First-principles data

compound	symmetry	case	method	a [Å]	b-axis length [Å]	unit-cell edge length c [Å]	ρ [g cm⁻³]	mean nearest-neighbour distance [Å]	shortest Ru nearest-neighbour distance [Å]
orthorhombic Ru₂IrAg	Pmm2, no. 25	+0.5% biaxial strain in the (001) plane	PBEsol	2.726	17.80	4.747	14.48	2.639	2.585